Calculated properties

Within HSE06 on r2SCAN+rVV10 geometries, polar orthorhombic Hf$_{0.5}$Zr$_{0.5}$O$_2$ (space group Pca2₁) ((011) film, +1% biaxial strain, one Hf$_{16}$Zr$_{16}$O$_{64}$ SQS) (remark: not checked against measurements) is found to have a theoretical E$_{gap}$ of 5.69 eV. wurtzite GaN alloyed with Mg and Zr at 8.33% and 8.33% of the cation sites, respectively (fully relaxed, single Ga$_{40}$Mg$_4$Zr$_4$N$_{48}$ SQS) was studied in HSE06 hybrid DFT (remark: this method missed its lab check), where its theoretical E$_{gap}$ (counting any defect levels) equals 3.11 eV. layered hexagonal (held flat) AlN with Sc on 50% of the cation sites (clamped to the wurtzite phase's (0001) plane at -3% biaxial strain, one quasi-random Al24Sc24N48 cell) was studied in HSE06 on r2SCAN+rVV10 geometries (remark: this method missed its lab check), where its theoretical E$_{gap}$ (counting any defect levels) equals 2.02 eV. Within HSE06 on r2SCAN+rVV10 geometries, polar orthorhombic ZrO$_2$ with Ti substituting for 6.25% of the cations ((111) thin film, in-plane biaxial strain +1%, one Zr$_{30}$Ti$_2$O$_{64}$ quasirandom supercell, homogeneous ferroelectric switching with the path passing through the tetragonal polymorph) is found to have a theoretical E$_{gap}$ (at the transition state) of 4.81 eV. Within r2SCAN meta-GGA, P21/c HfO$_2$ with 3.12% of the cations replaced by Mg, charge-balanced by O vacancies at 1.56% site concentration (lattice-matched to the polar phase's (001) plane under -3% biaxial strain, own minimum-energy orientation, cation disorder from a single Hf$_{31}$MgO$_{63}$ SQS) (remark: not checked against measurements) is found to have a theoretical E$_{gap}$ (counting any defect levels) of 4.48 eV. Within HSE06 on r2SCAN+rVV10 geometries, P21/c Hf$_{0.5}$Zr$_{0.5}$O$_2$ with 3.12% of the cations replaced by Ba, charge-balanced by O vacancies at 1.56% site concentration (lattice-matched to the polar phase's (001) plane under -1% biaxial strain, own minimum-energy orientation, cation disorder from a single Zr$_{16}$Hf$_{15}$BaO$_{63}$ SQS) (remark: not checked against measurements) is found to have a theoretical E$_{gap}$ (counting any defect levels) of 5.40 eV. the layered Ruddlesden-Popper perovskite Sr$_5$Ti$_4$O$_{13}$ ((001) film at 0% biaxial strain, space group Ccce) was studied in DD-PBE0 on r2SCAN+rVV10 geometries (remark: not checked against measurements), where its theoretical E$_{gap}$ equals 3.39 eV. polar o-Hf$_{0.5}$Zr$_{0.5}$O$_2$ with 6.25% of the cations replaced by La and 1.56% of the O sites left vacant as compensation (fully relaxed, single Hf$_{15}$Zr$_{15}$La$_2$O$_{63}$ SQS) was studied in HSE06 on r2SCAN+rVV10 geometries (remark: not checked against measurements), where its theoretical E$_{gap}$ (counting any defect levels) equals 5.01 eV. Within HSE06 on r2SCAN+rVV10 geometries, wurtzite ZnO, 180° domain wall, (10$\bar{1}$0) wall plane (m-plane IDB*, +2% basal-plane biaxial strain) (remark: not checked against measurements; small changes of the gap are unreliable) is found to have a theoretical E$_{gap}$ (of a single domain, on the supercell's k-mesh) of 2.52 eV, a theoretical E$_{gap}$ (with the walls, on the supercell's k-mesh) of 2.52 eV, a ΔE$_v$ (relative to single domain) of 0.02 eV and a conduction band edge relative to a single domain's of 0.02 eV. polar o-phase ZrO$_2$:Ce (12.5% of cations) with the Ce atoms clustered on neighbouring sites (fully relaxed Zr$_{28}$Ce$_4$O$_{64}$ supercell) was studied in HSE06 hybrid DFT (remark: not checked against measurements), where its theoretical E$_{gap}$ (counting any defect levels) equals 3.99 eV. wurtzite GaN with 4.17% Zn on the cation sublattice and 4.17% O on the anion sublattice (fully relaxed, single Ga$_{46}$Zn$_2$N$_{46}$O$_2$ SQS) was studied in HSE06 on r2SCAN+rVV10 geometries (remark: this method missed its lab check), where its theoretical E$_{gap}$ (counting any defect levels) equals 3.12 eV. Within HSE06 on r2SCAN+rVV10 geometries, tetragonal (P42/nmc) Hf$_{0.5}$Zr$_{0.5}$O$_2$:Y,F with Y at a cation-site fraction of 6.25% and F at an anion-site fraction of 3.12% (fully relaxed, single Hf$_{15}$Zr$_{15}$Y$_2$O$_{62}$F$_2$ SQS) (remark: not checked against measurements) is found to have a theoretical E$_{gap}$ (counting any defect levels) of 5.93 eV.